Calculated properties

Formula; Space group; Case; Method; Volume [Å³ per atom]
Zr2HfGeO8; P-4m2, no. 115; at a pressure of 5 GPa; PET-OMat-S (machine-learned potential); 10.9